{"formula": "La7Pt2Au2", "sg": "Imm2", "xc": "r2SCAN meta-GGA", "magnetic polarization J [T]": 0.037, "spin polarisation at the Fermi level [%]": 7}
{"formula": "Nb3Cr3N", "sg": "Fd-3m", "xc": "r2SCAN meta-GGA", "magnetic polarization J [T]": 0.083, "spin polarisation at the Fermi level [%]": 42}
{"formula": "monoclinic CsTl2MoCl6", "sg": "P21/c", "xc": "r2SCAN+U+rVV10", "magnetic polarization J [T]": 0.11}
{"formula": "Ti2FeCoPt2Al2", "sg": "P-4m2", "xc": "r2SCAN meta-GGA", "magnetic polarization J [T]": 0.022, "spin polarisation at the Fermi level [%]": 14}
{"formula": "rhombohedral CoNi2Cu", "sg": "R-3m", "xc": "r2SCAN meta-GGA", "magnetic polarization J [T]": 0.86, "spin polarisation at the Fermi level [%]": -65}
{"formula": "Cs2VSe3", "sg": "Cmcm", "xc": "r2SCAN+rVV10", "magnetic polarization J [T]": 0.058}
{"formula": "Hg2TiV2S6", "sg": "C2/m", "xc": "r2SCAN+rVV10", "magnetic polarization J [T]": 0.12, "spin polarisation at the Fermi level [%]": 82}
{"formula": "monoclinic CaPu2Br6", "sg": "C2/m", "xc": "r2SCAN+rVV10", "magnetic polarization J [T]": 0.49}
{"formula": "monoclinic BaMgAl", "sg": "C2/m", "xc": "r2SCAN meta-GGA", "magnetic polarization J [T]": 0.042, "spin polarisation at the Fermi level [%]": -3}
{"formula": "BaCu(CO3)F2", "sg": "P63/m", "xc": "r2SCAN meta-GGA", "magnetic polarization J [T]": 0.12}
{"formula": "tetragonal RhPt2Ag", "sg": "P4/mmm", "xc": "r2SCAN meta-GGA", "magnetic polarization J [T]": 0.33, "spin polarisation at the Fermi level [%]": -11}
{"formula": "tetragonal FeNiIrZn", "sg": "I-4m2", "xc": "r2SCAN meta-GGA", "magnetic polarization J [T]": 0.99, "spin polarisation at the Fermi level [%]": -31}
{"formula": "Zr2Mn3Ir", "sg": "R-3m", "xc": "r2SCAN meta-GGA", "magnetic polarization J [T]": 0.29, "spin polarisation at the Fermi level [%]": 15}
{"formula": "monoclinic SrCe5P6", "sg": "C2/m", "xc": "r2SCAN+rVV10", "magnetic polarization J [T]": 0.15, "spin polarisation at the Fermi level [%]": 95}
{"formula": "VFe2", "sg": "I4/mmm", "xc": "r2SCAN meta-GGA", "magnetic polarization J [T]": 1.07, "spin polarisation at the Fermi level [%]": -6}
{"formula": "AmV2(P2O7)2", "sg": "P-1", "xc": "r2SCAN+U", "magnetic polarization J [T]": 0.50, "spin polarisation at the Fermi level [%]": 100}
{"formula": "tetragonal MnPd7P2", "sg": "I4/mmm", "xc": "r2SCAN meta-GGA", "magnetic polarization J [T]": 0.36, "spin polarisation at the Fermi level [%]": 16}
{"formula": "monoclinic CrPd8Pt2", "sg": "C2/m", "xc": "r2SCAN meta-GGA", "magnetic polarization J [T]": 0.11, "spin polarisation at the Fermi level [%]": 52}
{"formula": "tetragonal Mn5ZnGa4", "sg": "P4/mmm", "xc": "r2SCAN meta-GGA", "magnetic polarization J [T]": 0.28, "spin polarisation at the Fermi level [%]": -16}
{"formula": "monoclinic FeVSe4", "sg": "Cm", "xc": "r2SCAN+rVV10", "magnetic polarization J [T]": 0.086, "spin polarisation at the Fermi level [%]": -26}
{"formula": "triclinic Ca3Cu6(PO4)8", "sg": "P1", "xc": "r2SCAN meta-GGA", "magnetic polarization J [T]": 0.027, "spin polarisation at the Fermi level [%]": -20}
{"formula": "Li3Cu4FeO8", "sg": "C2/m", "xc": "r2SCAN+U", "magnetic polarization J [T]": 0.73, "spin polarisation at the Fermi level [%]": -90}
{"formula": "orthorhombic RbAgPu2S4", "sg": "Cmcm", "xc": "r2SCAN+rVV10", "magnetic polarization J [T]": 0.57}
{"formula": "monoclinic Sc2Mo4Co3C3", "sg": "C2/c", "xc": "r2SCAN meta-GGA", "magnetic polarization J [T]": 0.14, "spin polarisation at the Fermi level [%]": -8}
{"formula": "cubic Ra2MgPaO6", "sg": "Fm-3m", "xc": "r2SCAN meta-GGA", "magnetic polarization J [T]": 0.074, "spin polarisation at the Fermi level [%]": -100}
{"formula": "orthorhombic LiV(HPO4)2", "sg": "P21212", "xc": "r2SCAN+U", "magnetic polarization J [T]": 0.17}
{"formula": "triclinic Li5Ni3Sn2O10", "sg": "P-1", "xc": "r2SCAN+U", "magnetic polarization J [T]": 0.31}
{"formula": "Y4InGa3", "sg": "Pmm2", "xc": "r2SCAN meta-GGA", "magnetic polarization J [T]": 0.057, "spin polarisation at the Fermi level [%]": 39}
{"formula": "trigonal Ba3YPd2O9", "sg": "P-3m1", "xc": "r2SCAN meta-GGA", "magnetic polarization J [T]": 0.055, "spin polarisation at the Fermi level [%]": -94}
{"formula": "monoclinic K3Mn2O8", "sg": "C2/m", "xc": "r2SCAN+U", "magnetic polarization J [T]": 0.058, "spin polarisation at the Fermi level [%]": 100}
{"formula": "orthorhombic CoNi3", "sg": "Imm2", "xc": "r2SCAN meta-GGA", "magnetic polarization J [T]": 1.13, "spin polarisation at the Fermi level [%]": -74, "measured": "CoNi3 (Fm-3m): saturation moment per atom 0.9 μB (extrapolated to 0 K and infinite field, magnetic induction)"}
{"formula": "trigonal CsCd2F6", "sg": "P-31m", "xc": "r2SCAN meta-GGA", "magnetic polarization J [T]": 0.061, "spin polarisation at the Fermi level [%]": -100}